Compound & Symmetry & Case & Method & Remark & Result \\
\hline
Ga4Te2SeS & Pm & +2% strain along [010], no Poisson relaxation & HSE06+D3 & - & computed smallest direct gap 1.025 eV; energy relative to the unstrained cell 2.594 meV/atom; uniaxial stress, positive in tension 1.631 GPa \\
MgMnSe2 & P-4m2 & - & HSE12 & - & net moment 1.25 μB/atom \\
2H-tungsten ditelluride & P63/mmc & +1.5% [11-20] uniaxial strain & HSE06 & - & median energy of the optical transitions 4.042 eV \\
MnAu6Cd & C2/m & - & PBEsol & - & density 16.59 g/cm³; mean distance to the nearest neighbour 2.838 Å; lattice constant a 9.157 Å; lattice constant b 4.035 Å; lattice constant c 8.156 Å; β of the conventional cell 116.3 ° \\
ScV2In4 & I4/mmm & pressurized to 8 GPa & PET-OMAD-S (machine-learned potential) & - & volume 17.9 Å³/atom \\
MgPb3Sn2Se6 & P3m1 & +2% [11-20] uniaxial strain & SevenNet-l3i5 (machine-learned potential) & - & energy relative to the unstrained cell 1.476 meV/atom; uniaxial stress, positive in tension 0.852 GPa \\
platinum ditelluride & P63mc & - & SCAN & doubtful: it includes the strain energy of another functional's geometry & energy relative to the octahedral (1T) structure 10.59 meV/atom \\
Y2ScAlO6 & C2/m & - & GW (G₀W₀@HSE06) & - & computed band gap 6.53 eV \\
In2Ga3As2P3 & Imm2 & - & SevenNet-0 (machine-learned potential) & - & lowest optical phonon at the zone centre (negative if imaginary) 48.06 cm⁻¹ \\
Re2S3Se & R3m & - & rVV10 & - & density of states within about 0.4 eV of the Fermi level 0.938 states/eV per atom \\
BaTaO3 & Pm-3m & - & r2SCAN & - & Poisson's ratio (Hill average) 0.279; longitudinal speed of sound in a polycrystal 6.119 km/s; transverse speed of sound in a polycrystal 3.389 km/s; elastic Debye temperature 469.3 K \\
Mn6N & P-31m & - & SevenNet-l3i5 (machine-learned potential) & - & shear modulus (Hill average) 71.17 GPa; Young's modulus (Hill average) 176.2 GPa; elastic constant C11 205.9 GPa; elastic constant C12 54.24 GPa; elastic constant C13 49.87 GPa; elastic constant C33 299.6 GPa \\
V2SSe3 & Pmn21 & - & TASK & - & spin polarisation near the Fermi level 81.39 %; largest spin moment on one atom 1.505 μB \\
CdMnS2 & Cm & +1% biaxial strain parallel to (100) & LDA & - & net moment 0.00 μB/atom \\
Pt2ZnAl2 & P-3m1 & pressurized to 8 GPa & HSEsol & - & computed band gap 0.00 eV \\
GdIn4 & P21/m & - & PBEsol & - & lowest optical phonon at the zone centre (negative if imaginary) 32.06 cm⁻¹ \\